Simulation summary

Q: What does r2SCAN molecular dynamics give for the recoil ejection of H from the surface of pristine Mo(110) after an uptake of 1.2 H atoms nm⁻² (outermost H atom with 3 H-Mo bonds to the surface, 3.258 eV recoil along the outward surface normal, 0.84 nm² cell, 0 K, single trajectory)?
A: The force pulling the H back (at 2.21 fs) is 1.62 eV/Å, the force pulling the H back (at 4.76 fs) is 1.91 eV/Å, the force pulling the H back (at 7.48 fs) is 1.68 eV/Å, the force pulling the H back (at 12.16 fs) is 0.65 eV/Å and the force pulling the H back (at 18.98 fs) is 0.27 eV/Å.